First-principles data

## Pt7Ag (Fm-3m)
N12 results
remark: doubtful
density of states within about 0.2 eV of the Fermi level: 1.378 states/eV per atom

## FePt2Cd (No. 123)
PBEsol results
density of states within about 0.2 eV of the Fermi level: 0.585 states/eV per atom
mean Fermi velocity: 5.061 10⁵ m/s
spin polarisation near the Fermi level: -47.70 %
shear modulus (Hill average): 72.58 GPa
Young's modulus (Hill average): 193.4 GPa
elastic constant C11: 306.4 GPa